{"compound": "TiO2-HfO2 glass (molar ratio 91:9)", "method": "r2SCAN+rVV10", "remark": "a learned potential made the glass", "density (d) [g cm⁻³]": 4.452, "E-modulus [GPa]": 118, "average cation coordination number": 5.80, "mean bond length ⟨d⟩ [Å]": 1.959, "formation energy [eV atom⁻¹]": -3.33}
{"compound": "Si0.79Al0.21O0.55N0.9 glass", "method": "r2SCAN+rVV10", "remark": "a learned potential made the glass", "density (d) [g cm⁻³]": 2.887, "E-modulus [GPa]": 184, "average cation coordination number": 4.06, "mean bond length ⟨d⟩ [Å]": 1.739, "formation energy [eV atom⁻¹]": -1.75}
{"compound": "Bi2O3-SiO2 glass (molar ratio 50.4:49.6)", "method": "r2SCAN with HSE06's shift", "remark": "a learned potential made the glass", "calculated Tauc gap [eV]": 3.74, "RI at 633 nm": 2.139}
{"compound": "amorphous Si41B36Zr23 oxide", "method": "r2SCAN with HSE06's shift", "remark": "a learned potential made the glass", "calculated Tauc gap [eV]": 5.89, "RI at 633 nm": 1.637}